1. 4H-SiC, sodium substituting for carbon, 4H crystal, +3 charged defect, Na relaxes away from the C h-site, interstitial-like with an adjacent vacancy: HSE06 (partly with r2SCAN force constants) + T-matrix (remark: not checked against measurements; the defect's scattering is probably a little low; a weak resonance can come from the cell's size; from a small supercell, whose images affect the defect strongly) phonon frequency at the scattering resonance 2.9 THz
2. C [Fd-3m], substitutional rhodium atom, charge state +1: r2SCAN + T-matrix (remark: not checked against measurements) phonon frequency at the scattering resonance 6.2 THz